DFT results

PBE gives HfTi2Nb2N5 in R3m (uniaxial [0001] strain of -2%) an energy relative to the unstrained structure of 4.803 meV atom⁻¹ and a uniaxial stress (tension positive) of -6.999 GPa.
LDA gives ZrGeO4 in I-4m2 (+1.5% (110) biaxial strain) an energy relative to the unstrained structure of 3.729 meV atom⁻¹ and a ⟨σ_∥⟩ (tension positive) of 3.341 GPa.
Tersoff (force field) predicts that ordered Ge0.2Si0.8 in C2/m (uniaxial [010] strain of +2%) has an energy relative to the unstrained structure of 3.636 meV atom⁻¹ and a uniaxial stress (tension positive) of 2.851 GPa.
LDA+U predicts that ordered Mg0.25Zn0.75O in Pm (+2.25% [001]/[100] shear strain) has an energy relative to the unstrained structure of 0.747 meV atom⁻¹ and a shear stress σ_s of 0.913 GPa.
EAM (force field) gives TaW in Cmmm (+2.4% (001) biaxial strain) an energy relative to the unstrained structure of 23.24 meV atom⁻¹ and a ⟨σ_∥⟩ (tension positive) of 8.831 GPa.
PET-MAD-S 1.6 (machine-learned potential) gives wurtzite CdS in P63mc (+2% uniaxial strain along [11-20]) an energy relative to the unstrained structure of 1.309 meV atom⁻¹ and a uniaxial stress (tension positive) of 0.876 GPa.
MACE-MPA-0 (machine-learned potential) predicts that TiBiFe2O6 in R3 (+3.38% shear strain between [11-20] and [0001]) (remark: not the ground state) has an energy relative to the unstrained structure of 1.012 meV atom⁻¹ and a shear stress σ_s of 0.839 GPa.
PET-MAD-S 1.6 (machine-learned potential) predicts that LaScSi2O7 in C2 (-1% (001) biaxial strain) has an energy relative to the unstrained structure of 1.462 meV atom⁻¹ and a ⟨σ_∥⟩ (tension positive) of -1.878 GPa.
PBEsol gives In2GaTe2Se in P3m1 (-4.5% (0001) biaxial strain) (remark: doubtful) an energy relative to the unstrained structure of 21.66 meV atom⁻¹.
PBEsol gives a 2D sheet of SbInSe2Te (biaxial in-plane strain ε = +2%) an energy relative to the unstrained structure of 5.931 meV atom⁻¹ and a mean normal membrane stress (tension positive) of 1.596 N/m.
RPBE gives C15 Laves phase BaPd2 (+2.4% biaxial strain in (001), no Poisson relaxation) an energy relative to the unstrained structure of 9.639 meV atom⁻¹ and a ⟨σ_∥⟩ (tension positive) of 2.687 GPa.
PBEsol+D3(BJ) gives LuGaO3 in P63/mmc (+1% (0001) biaxial strain) an energy relative to the unstrained structure of 1.628 meV atom⁻¹ and a ⟨σ_∥⟩ (tension positive) of 2.181 GPa.
PBE predicts that ordered Al1.75In0.25NP in Cm (+2% (010) biaxial strain) has an energy relative to the unstrained structure of 9.120 meV atom⁻¹ and a ⟨σ_∥⟩ (tension positive) of 4.689 GPa.
rigid-ion Morse (force field) gives cubic BaTiO3 in Pm-3m (+1.2% biaxial strain in the (001) plane) an energy relative to the unstrained structure of 2.304 meV atom⁻¹ and a ⟨σ_∥⟩ (tension positive) of 2.361 GPa.
r2SCAN predicts that Hf2ZrTiO8 in C222 (-0.8% uniaxial strain along [001]) has an energy relative to the unstrained structure of 0.402 meV atom⁻¹ and a uniaxial stress (tension positive) of -1.102 GPa.
PET-OMat-S (machine-learned potential) gives Ruddlesden-Popper Sr2ZrO4 in I4/mmm (-4.5% biaxial strain in the (001) plane) an energy relative to the unstrained structure of 56.67 meV atom⁻¹ and a ⟨σ_∥⟩ (tension positive) of -14.09 GPa.
rVV10 predicts that ordered W0.5Mo0.5S0.5Te1.5 in P3m1 (+2.4% strain along [1-100], no Poisson relaxation) has an energy relative to the unstrained structure of 5.638 meV atom⁻¹ and a uniaxial stress (tension positive) of 3.025 GPa.
PBEsol gives ordered Ga0.5Al0.5As in P-4m2 (-4.5% (001) biaxial strain) an energy relative to the unstrained structure of 35.84 meV atom⁻¹ and a ⟨σ_∥⟩ (tension positive) of -5.862 GPa.
PBE+D3(BJ) predicts that NbWS3Te in Pm (+1% biaxial strain in (001), no Poisson relaxation) has an energy relative to the unstrained structure of 2.096 meV atom⁻¹ and a ⟨σ_∥⟩ (tension positive) of 2.075 GPa.
MACE-MPA-0 (machine-learned potential) predicts that IrO2 in P42/mnm (-1% uniaxial strain along [001]) has an energy relative to the unstrained structure of 1.184 meV atom⁻¹ and a uniaxial stress (tension positive) of -3.387 GPa.
SevenNet-0 (machine-learned potential) predicts that ordered PtGe0.5Si0.5 in P21/m (+1.5% (010) biaxial strain) has an energy relative to the unstrained structure of 1.439 meV atom⁻¹ and a ⟨σ_∥⟩ (tension positive) of 1.004 GPa.
PBEsol predicts that a sheet of InGa5Te5Se (+0.75% biaxial strain in its plane) has an energy relative to the unstrained structure of 0.768 meV atom⁻¹ and a mean normal membrane stress (tension positive) of 0.391 N/m.
PBE+D3(BJ) gives WSeTe in P63mc (+0.75% (0001) biaxial strain) an energy relative to the unstrained structure of 1.468 meV atom⁻¹ and a ⟨σ_∥⟩ (tension positive) of 1.413 GPa.
CHGNet 0.3.0 (machine-learned potential) predicts that In2GaAlAs4 in Pmm2 (+1.2% shear strain between [100] and [001]) has an energy relative to the unstrained structure of 0.091 meV atom⁻¹ and a shear stress σ_s of 0.082 GPa.